orthorhombic Co2 Pd1 Pt1 (No. 47), +1.5% (001) biaxial strain by DFT (LDA) -> DOS within ~0.2 eV of EF 1.246 states/eV per atom, mean carrier speed at the Fermi energy 2.983 10⁵ m/s, degree of spin polarisation around EF -68.41 %, highest spin moment of any atom 1.801 μ_B
ZnB2CSi (Pmn21), -1.2% uniaxial strain along [100] by DFT (PBEsol) -> DOS within ~0.2 eV of EF 0.124 states/eV per atom, elastic strain energy 1.530 meV per atom, uniaxial stress (tension positive) -2.845 GPa
cubic Ac2 Pb1 Zn1 (No. 225) by DFT (PBEsol) -> DOS within ~0.2 eV of EF 0.957 states/eV per atom, mean carrier speed at the Fermi energy 3.551 10⁵ m/s, GH 15.65 GPa, E_Hill 42.24 GPa, c11 58.79 GPa, c12 40.71 GPa
tetragonal C2 Cr1 Ta1 (No. 123), at p = 5 GPa by DFT (PBE) -> DOS within ~0.2 eV of EF 0.523 states/eV per atom, mean carrier speed at the Fermi energy 3.438 10⁵ m/s, degree of spin polarisation around EF 44.36 %, highest spin moment of any atom 2.096 μ_B
hexagonal Al1 C2 Ge1 Hf4 (No. 187) by SCAN -> DOS within ~0.2 eV of EF 0.342 states/eV per atom
hexagonal Ag6 Ga1 Sb1 (No. 187) by r2SCAN+SOC -> DOS within ~0.2 eV of EF 0.247 states/eV per atom
trigonal Al1 B1 Sb2 (No. 156) by revPBE -> DOS within ~0.2 eV of EF 0.080 states/eV per atom
orthorhombic Ag1 Mg1 Ni1 Y2 (No. 65), (100) plane strained biaxially by +4.5%, remaining dimensions unchanged by optB88-vdW (remark: doubtful) -> DOS within ~0.2 eV of EF 0.801 states/eV per atom
orthorhombic CoP₄ (cobalt tetraphosphide) (No. 71), at p = 3 GPa by PW91 -> DOS within ~0.2 eV of EF 0.487 states/eV per atom
cubic Ag1 Ga1 Mg1 Pt1 (No. 216) by TPSS -> DOS within ~0.2 eV of EF 0.317 states/eV per atom, mean carrier speed at the Fermi energy 10.29 10⁵ m/s
C15 NbCr₂, +2.4% (001) biaxial strain by PBE+SOC -> DOS within ~0.2 eV of EF 1.044 states/eV per atom
orthorhombic Ag1 As2 Ga2 (No. 65) by DFT (r2SCAN) (remark: doubtful: the k-mesh, or the interpolation on it, may be too coarse) -> DOS within ~0.2 eV of EF 0.393 states/eV per atom
orthorhombic C1 Hf2 N3 Si1 Ti3 (No. 44), at p = 1.5 GPa by DFT (PBE) -> DOS within ~0.2 eV of EF 0.415 states/eV per atom
Si2CGe (P-4m2), -2% uniaxial strain along [100] by GFN1-xTB (tight binding) -> DOS within ~0.2 eV of EF 0.122 states/eV per atom, elastic strain energy 3.574 meV per atom, uniaxial stress (tension positive) -3.400 GPa
NiAs-type nickel bismuthide, under uniaxial strain of +1% in the [0001] direction by r2SCAN+SOC -> DOS within ~0.2 eV of EF 0.658 states/eV per atom, mean carrier speed at the Fermi energy 5.334 10⁵ m/s, elastic strain energy 0.435 meV per atom, uniaxial stress (tension positive) 0.743 GPa
orthorhombic Al2 Ti1 W1 (No. 47), shear strain of +6.75% between the [001] and [010] directions by DFT (PBEsol) -> DOS within ~0.2 eV of EF 0.526 states/eV per atom, mean carrier speed at the Fermi energy 4.128 10⁵ m/s, elastic strain energy 25.85 meV per atom, shear stress 7.989 GPa